Computed values

isolated slab with 6 metal-atom layers built from bulk ferroelectric Pca21 ZrO2 in the (111) orientation, polar axis c, with 1 × (OH⁻ added on the positive face and H⁺ added on the negative face), doped with 1 Ti for Zr per 46 Å² cell, dopants in the outermost cation layer at the polarization's negative face / LDA on r2SCAN+rVV10 geometries (remark: the same calculation in r2SCAN+rVV10 missed its lab check) / segregation energy from the film's middle (negative if favorable) -0.219 eV per Ti